Computed values

W4STe7 [Pm] by rev-vdW-DF2 → average distance from the W site to its 6 nearest neighbors 2.698 Å
WSi₃O₈ [#12] by DFT (PBE) → average distance from the W site to its 6 nearest neighbors 1.994 Å
Sn₂W₂S₇Se [#6] by PBE+D3(BJ) → average distance from the W site to its 6 nearest neighbors 2.428 Å
HfW3O8 [P2/m] by DFT (PBEsol) → average distance from the W site to its 6 nearest neighbors 2.028 Å
SnWTe₄ [#10] by DFT (r2SCAN) → average distance from the W site to its 6 nearest neighbors 2.739 Å
WPtS₂Se₂ [#12] by rVV10 → average distance from the W site to its 6 nearest neighbors 2.528 Å
ZrWS4 [P2/m] by rVV10 → average distance from the W site to its 6 nearest neighbors 2.473 Å
Hf₂WSiO₈ [#6] by DFT (PBEsol) → average distance from the W site to its 6 nearest neighbors 2.040 Å
Hf₃WTi₂N₆ [#12] by DFT (r2SCAN) → average distance from the W site to its 6 nearest neighbors 2.244 Å
Ta₂W₂S₅Se₃ [#6] by PBE+D3(BJ) → average distance from the W site to its 6 nearest neighbors 2.464 Å
Ta₅WN₆ [#8] by DFT (PBEsol) → average distance from the W site to its 6 nearest neighbors 2.134 Å
SnWSe₄ [#10] by rev-vdW-DF2 → average distance from the W site to its 6 nearest neighbors 2.555 Å